Calculations on an isolated pair of neutral Sr and Te atoms (lowest electronic state found, relative to the separate atoms) with scalar-relativistic PBE0 (remark: not checked against measurements) yield an interaction energy at a separation of 0.7 Å of 995.1 eV, an interaction energy at a separation of 0.8 Å of 602.1 eV, an interaction energy at a separation of 0.9 Å of 379.2 eV, an interaction energy at a separation of 1 Å of 249.8 eV, an interaction energy at a separation of 1.1 Å of 170.0 eV and an interaction energy at a separation of 1.2 Å of 117.7 eV.
Calculations on the dipolar dissociation (DD) channel e⁻ + SiHF<sub>2</sub>Br → H⁻ + [SiF<sub>2</sub>Br]⁺ + e⁻ (gas phase) with B2GP-PLYP-D3(BJ)//ωB97X-D3(BJ) (remark: not checked against measurements) yield a 0 K thermochemical limit for the reaction of 11.83 eV.
With optB88-vdW//rev-vdW-DF2, we obtain for CH<sub>2</sub>C(O)O(a) → CHC(O)O(a) + H(a) on the Ru(10-11) facet (remark: not checked against measurements) a ΔE<sub>r</sub> (each adsorbed species calculated separately) of 0.10 eV.
With r²SCAN, we obtain for interstitial H (H<sub>i</sub>) diffusion in rhombohedral LaAlO<sub>3</sub> (path: the lowest for long-range travel within one plane, charge -1) (remark: rough, as the host's stress is far from linear; a rival form or path lies close; not checked against measurements) a lowest principal value of the elastic dipole difference, saddle point minus orientation-averaged ground state (positive = expansive) of -3.8 eV, an intermediate principal component of the activation elastic dipole, saddle point minus orientation-averaged ground state (positive if it expands the crystal) of 4.6 eV and a largest principal value of the saddle-point elastic dipole tensor relative to the orientationally averaged ground-state dipole tensor (positive for lattice expansion) of 21.4 eV.